ωB97M-V//ωB97X-D3(BJ) run on the gas-phase dissociative electron attachment e⁻ + B(NH2) → B⁻ + NH2 (remark: not checked against measurements) finished: minimum energy thermochemically required for the reaction at 0 K = 5.38 eV
CCSD(T)//ωB97X-D3(BJ) run on gas-phase negative ion formation via e⁻ + CF3 → CF2⁻ + F (remark: not checked against measurements) finished: minimum energy thermochemically required for the reaction at 0 K = 3.41 eV